Computed values

TASK on r2SCAN geometries gives Zn2SnO4 (P4122):Mo_Zn 6.25%, 1.5×10²¹ cm⁻³ (dopants: neutral and periodic, site neighbors: 6 O, lattice: undoped r2SCAN, SOC: off) (remark: not checked against measurements) a majority-channel Mo d-level centroid in the conduction band, E − E_VBM of 6.00 eV, a bottom edge of the Mo d level (majority spin) in the CB relative to the VBM of 5.67 eV, a majority-spin Mo d band top in the conduction band, referenced to the valence band maximum of 6.51 eV, a majority-spin CB Mo d level occupation of 0.0 % and a localisation on the Mo atom of the majority-spin Mo d band in the conduction band of 40 %.